Calculated properties

amorphous BPSiOx (B:P:Si = 53:26:21) by r2SCAN with HSE06's shift (remark: a learned potential made the glass) -> computed Tauc gap 7.67 eV, refractive index at 633 nm 1.499
amorphous PbTiLaWOx (Pb:Ti:La:W = 50:26:14:10) by r2SCAN with HSE06's shift (remark: a learned potential made the glass) -> computed Tauc gap 3.63 eV, refractive index at 633 nm 2.246
amorphous Ge–Te–Se (27 at.% Ge, 39 at.% Te and 34 at.% Se) by r2SCAN with HSE06's shift (remark: a learned potential made the glass; this method failed a lab check: Tauc gap, between like materials) -> computed Tauc gap 0.998 eV
amorphous Hf-Y-O-N (cation ratio Hf:Y = 66:34, N/(N+O) = 0.3) by r2SCAN with HSE06's shift (remark: a learned potential made the glass) -> computed Tauc gap 3.72 eV, refractive index at 633 nm 2.271
amorphous Ge–P–Te–Se (34 at.% Ge, 11 at.% P, 35 at.% Te and 20 at.% Se) by r2SCAN with HSE06's shift (remark: a learned potential made the glass; this method failed a lab check: Tauc gap, between like materials) -> computed Tauc gap 0.628 eV
amorphous Al-Si-O-N (cation ratio Al:Si = 50:50, N/(N+O) = 0.44) by r2SCAN with HSE06's shift (remark: a learned potential made the glass) -> computed Tauc gap 5.09 eV, refractive index at 633 nm 1.804
amorphous SiBAlPOx (Si:B:Al:P = 64:24:7:5) by r2SCAN with HSE06's shift (remark: a learned potential made the glass) -> computed Tauc gap 7.78 eV, refractive index at 633 nm 1.471
amorphous aluminum hafnium yttrium oxide (Hf/(Al+Hf+Y) = 0.14, Y/(Al+Hf+Y) = 0.08) by r2SCAN with HSE06's shift (remark: a learned potential made the glass) -> computed Tauc gap 5.95 eV, refractive index at 633 nm 1.781